Mn2GeI6 (space group P-31m) | r2SCAN+U+rVV10 | heat of formation -0.7 eV atom⁻¹
layered perovskite Ca3Ti2O7 | hybrid DFT (HSE06) | heat of formation -3.2 eV atom⁻¹; vs measured: formation enthalpy = -3950.5 kJ/mol (298 K)